Computed values

Crystal  Symmetry  Method  Result
orthorhombic CsYCdSe3  Cmcm, orthorhombic  r2SCAN+rVV10 shifted to the HSE06 gap  photon energy at which the direct absorption coefficient reaches 1 μm⁻¹ 3.22 eV; calculated excess of the optical onset over the energy gap 0.08 eV; photon energy at which the direct absorption coefficient reaches 10 μm⁻¹ 3.64 eV; α at 589 nm (direct transitions only) 0.00 per μm; η_max of an ideal 0.5 μm thick solar cell (direct transitions only) 2.7 %
trigonal TiFe2P2  P-3m1, trigonal  DFT (r2SCAN)  cell volume per atom 13.6 Å³/atom